{"compound": "o-Hf0.5Zr0.5O2(100)/a-SiO2 heterostructure", "system": "Zr atom (bonded to 6 O at 2.09 to 2.29 Å; 2.1 Å from the defect's centre; 4.1 Å into the orthorhombic Hf0.5Zr0.5O2 from the interface) at an O vacancy (charge 0; 3.0 Å into the orthorhombic Hf0.5Zr0.5O2 from the interface) in a stack", "method": "r2SCAN ΔSCF on HSE06 geometries", "remark": "atoms' shifts narrowly missed their lab check; one small model of the interface; the alloy is an ordered stand-in", "Zr 3d core-level shift relative to the same atom in the defect-free structure [eV]": -0.68}